DFT results

According to LAK on r2SCAN geometries, an O atom (bonded to 2 In, 1 Ga and 1 Zn; 3.45 Å from the defect) at interstitial H (charge +1; as a hydroxyl; nearest metals In at 2.7 Å, In at 2.7 Å, Ga at 2.9 Å, In at 3.6 Å and Ga at 4.0 Å) in low-density a-InGaZnO4 (ρ = 5.53 g/cm³) (remark: such values missed their lab check; a learned potential made the glass) has a NQCC C_Q for ¹⁷O of -3.06 MHz.